DFT results

[r²SCAN] hexagonal ZrNiIr (P63/mmc, No. 194): lowest plasmon = 8.34 eV, width of hyperbolic range = 0.00 eV
[r2SCAN with HSE06 band edges] orthorhombic Mo2O4(P2O7) (Pnma, No. 62), W at the Mo position, site 4c at -0.0 0.25 0.22, in the growth that favours it most: formation energy with Fermi level at valence band top (charge +1) = -0.83 eV, formation energy with Fermi level at valence band top (charge 0) = 0.33 eV
[r²SCAN] tetragonal PtIrO4 (I41md, No. 109): sizes of spin moments (with spin-orbit coupling, Ir) = 0.20 μB
[HSE] rhombohedral Ba2Cu2RhO6 (R-3m, No. 166): computed band gap = 1.2 eV
[HSE06 + SOC] orthorhombic MnAlSi (Pnma, No. 62), hole carriers: highest power factor over relaxation time (300 K) = 14 ×10¹⁰ W/(m K² s), highest power factor over relaxation time (600 K) = 33 ×10¹⁰ W/(m K² s), highest power factor over relaxation time (900 K) = 48 ×10¹⁰ W/(m K² s)
[r2SCAN + SOC] trigonal CsMnScCl6 (P312, No. 149): orbital moments (spins along c, Mn) = 0.005 μB, orbital moments (spins along [1 −1 0], Mn) = 0.004 μB
[r²SCAN] ZrHg2In (P4/mmm): quadrupole coupling size (Hg) = 223 MHz, highest NQR line (Hg) = 112 MHz
[r2SCAN + SOC] Nb2VSe2S4 (P3m1): magnetic anisotropy constant = -1.36 MJ/m³, magnetic anisotropy energy = -0.53 meV per magnetic atom
[r²SCAN] hexagonal ZnO (P63mc, No. 186): total Raman efficiency = 19 ×10⁻⁹ per cm per sr
[HSE06 + SOC] Sb2Te5 (C2/m), electrons: Seebeck coefficient at 300 K (doping 1e+21 per cm³) = -35 μV/K
[r²SCAN] tetragonal Pd15AuIn4 (P4/mmm, No. 123), 197Au nuclear gamma resonance (NGR) spectrum: quadrupole splitting (Au) = 0.12 mm/s, field gradient Vzz (Au) = 1.11 ×10²¹ V/m², field gradient's asymmetry (Au) = 0.00
[r2SCAN and r2SCAN+rVV10] Al3AsSe3 (Cm) (remark: signs depend on the cell's orientation): ions' part of the Pockels coefficient (r23) = -0.19 pm/V